Simulation summary

[Hg(C₅H₇O₂)(H₂O)]⁺ in aqueous solution (linear, singlet, ligand bound by 1 C; ligand, in any protonation state: acetylacetonate) was studied in B3LYP-D4/C-PCM with no outer waters, where its Hg–ligand bond length (C donor) equals 2.103 Å and its bond length R(Hg–OH₂) equals 2.157 Å.